Task: estimate the r2SCAN result for an In atom (neighbours O at 2.10, 2.13, 2.14, 2.15 and 2.25 Å; nearest metal In at 3.17 Å; 7.23 Å from the defect) at an O vacancy holding one H (charge 0; as H on metal; the missing O was bonded to 2 In and 1 Ga; nearest metals Ga at 2.0 Å, In at 2.0 Å, In at 2.1 Å, In at 3.7 Å and Ga at 3.7 Å) in amorphous In-Ga mixed oxide with a molar In-to-Ga ratio of 1:1 (remark: not checked against measurements; a learned potential made the glass; it may ionize in a larger cell; this method's Ga and In couplings were 30 to 70% too small in two measured radicals; the isotropic part lacks core polarization; this form is never the stable one in HSE06).
Answer: isotropic hyperfine constant A$_{iso}$ of ¹¹⁵In 122 MHz, smallest-magnitude principal value of the ¹¹⁵In hyperfine tensor 121 MHz, ¹¹⁵In A-tensor principal value (middle by absolute value) 121 MHz and largest-magnitude principal value of the ¹¹⁵In hyperfine tensor 122 MHz